Computed values

With r2SCAN+rVV10, we obtain for AlO6Sm3 in Cmc21, No. 36 (remark: 4f moments left out) a net spin moment of 0.00 μB per atom.
Calculations on CuHf2Pb in P4/nmm, No. 129 with r2SCAN+rVV10 yield a net spin moment of 0.00 μB per atom.
Calculations on Zr3Co4Ge2Si2 in Immm with r2SCAN meta-GGA yield a net spin moment of 0.00 μB per atom.
Calculations on BiCsLi2 in R-3m, No. 166 with r2SCAN+rVV10 yield a net spin moment of 0.00 μB per atom.
Calculations on AlCu8Se43Ta21 in P3, No. 143 with r2SCAN+D4 yield a net spin moment of 0.00 μB per atom.
Calculations on CrO3Tb in Pnma, No. 62 with r2SCAN+U (remark: 4f moments left out) yield a net spin moment of 0.00 μB per atom.
Calculations on B2Ba3O12Ti3 in P-62m, No. 189 with r2SCANh yield a net spin moment of 0.00 μB per atom.
With r2SCAN meta-GGA, we obtain for Cd3CsPt2 in P6/mmm, No. 191 a net spin moment of 0.00 μB per atom.
Calculations on Ca9La2O12 in P-3m1, No. 164 with HSE06 hybrid DFT yield a net spin moment of 0.00 μB per atom.
With r2SCAN meta-GGA, we obtain for HgLi2O4Si in I-42m, No. 121 a net spin moment of 0.00 μB per atom.
Calculations on Be3CuZn2 in R-3m, No. 166 with r2SCAN meta-GGA yield a net spin moment of 0.00 μB per atom.
With DFT (PBEsol), we obtain for Cs2Ge5La3Se7Th3 in P1, No. 1 a net spin moment of 0.00 μB per atom.
With r2SCAN meta-GGA, we obtain for Cu2O in I41/amd, No. 141 a net spin moment of 0.00 μB per atom.
With r2SCAN+rVV10, we obtain for Ge6Sc3TeZr4 in Pmmn, No. 59 a net spin moment of 0.00 μB per atom.
With r2SCAN meta-GGA, we obtain for Co4Si4Zr3 in Immm, No. 71 (remark: the magnetic order is undecided) a net spin moment of 0.18 μB per atom.
Calculations on Hf3N2 in R3m with r2SCAN meta-GGA yield a net spin moment of 0.00 μB per atom.